First-principles data

Crystal  Symmetry  System  Theory  Result
AlPt  No. 62  -  GGA-PBEsol  density of states within about 0.4 eV of the Fermi level 0.306 states/eV per atom; highest zone-centre vibration of the computed cell 322.2 cm⁻¹
Sc2CuGa3  Pmm2  -  LDA  density of states within about 0.4 eV of the Fermi level 0.545 states/eV per atom
4Hb-tantalum disulphide  -  -  optB86b-vdW  density of states within about 0.4 eV of the Fermi level 0.522 states/eV per atom
Ti4S5Te3  P3m1  +2.4% uniaxial strain along [11-20]  MS1  density of states within about 0.4 eV of the Fermi level 0.448 states/eV per atom